Computed values

We ran DFT-r2SCAN on Pt at the (11-21)[1-100] symmetric tilt grain boundary in hcp Ru (substituting for Ru 3.2 Å from the boundary plane, one solute atom per 0.84 nm²) (remark: this method missed its lab check) and found that its energy change on moving the solute from a substitutional site in bulk Ru to the segregation site is 0.02 eV.